Compound & Symmetry & Case & Theory & Result \\
\hline
Co3GaIn3 & R-3m & - & r2SCAN meta-GGA & density 8.836 g/cm³; mean distance to the nearest neighbour 2.605 Å; lattice constant a 8.476 Å; lattice constant c 5.355 Å; mean distance from In to its 6 nearest neighbours 2.629 Å \\
monoclinic Mg5HfAu6(100) & No. 12 & 20.9 Å film & DFT-LDA & density of states within about 0.2 eV of the Fermi level 0.396 states/eV per atom \\
trigonal CV2 & No. 164 & Cl substitutional on C, 1 in 9 & r2SCAN meta-GGA & density of states within about 0.4 eV of the Fermi level 0.589 states/eV per atom \\
triclinic Li4WO5 & No. 2 & Pb substitutional on Li (site 2 of 5), 1 in 16 & r2SCAN meta-GGA & net spin moment of the cell 1 μB; largest spin moment on one atom 0.128 μB \\
monoclinic PtSTe & No. 6 & P substitutional on Te (site 1 of 4), 1 in 8 & HSE06+D3(BJ) & substitution energy -0.01 eV \\
orthorhombic In3Ga5Sb8 & No. 25 & Te substitutional on Sb (site 2 of 6), 1 in 16 & r2SCAN meta-GGA & lattice constant a 4.505 Å; lattice constant b 9.002 Å; lattice constant c 12.49 Å; mean distance from the doped site to its 4 nearest neighbours 2.844 Å; change in volume per atom 1.427 % \\
cubic Mn3Si & No. 225 & Sb substitutional on Mn (next to 8 Mn), 1 in 24 & PBEsol+DMFT & largest lasting moment of a d shell in the paramagnet 2.303 μB; largest instantaneous moment of a d shell 2.750 μB \\
pyrite-type PtN2 & - & Ni substitutional on Pt, 1 in 16 & r2SCAN meta-GGA & substitution energy -0.01 eV \\
orthorhombic Mn2SeSO8 & No. 38 & - & r2SCAN meta-GGA & hole mass (harmonic mean over directions) 1.253 m_e; largest spin moment on one atom 4.579 μB; energy of mixing from MnSO4 and MnSeO4 in the Cmcm structure 6.082 meV/atom \\
Nb4SiBi2 & I4/mcm & (100) surface, 10.5 Å film & r2SCAN meta-GGA & calculated band gap 0.00 eV \\
ReI3 & P21/m & S substituting for I (site 3 of 6), 1 in 18 & r2SCAN+rVV10 & lattice constant a 8.739 Å; lattice constant b 11.32 Å; lattice constant c 9.143 Å; mean distance from the doped site to its nearest neighbour 2.128 Å; change in volume per atom -3.510 % \\
Fe8Pt & I4/mmm & (100) surface, 8.6 Å film & vdW-DF2 & work function 4.51 eV \\